First-principles data

diamond cubic Si (Fd-3m), Zn on Si's site next to interstitial C by hybrid DFT (HSE06) (remark: Zn_Si–C_i(+1) can rearrange into a lower defect; Zn_Si–C_i(+1) has rearranged away from the named sites; the host may rearrange around Zn_Si–C_i(+1); Zn_Si–C_i can rearrange into a lower defect; shallow levels aren't counted) => highest stable charge state 1 e